DFT results

Q: What does DFT-LDA give for W2NCl8 (space group P-1)?
A: The density of states within about 0.4 eV of the Fermi level is 0.616 states/eV per atom.

Q: What does r2SCAN+SOC give for boron incorporated on the nitrogen sublattice (B_{N}) in Nb2CN (space group Cmc21) (1 in every 8 substituted)?
A: The density of states within about 0.4 eV of the Fermi level is 0.577 states/eV per atom.

Q: What does vdW-DF-cx give for orthorhombic perovskite NaOsO3?
A: The density of states within about 0.4 eV of the Fermi level is 0.625 states/eV per atom.

Task: estimate the GGA-PBEsol result for C substituting for P in Nb5B2P (space group Fmmm) (1 in 4) (remark: doubtful: the average over energy may be far from the value at the Fermi level itself, and can even change the other way).
Answer: density of states within about 0.4 eV of the Fermi level 0.306 states/eV per atom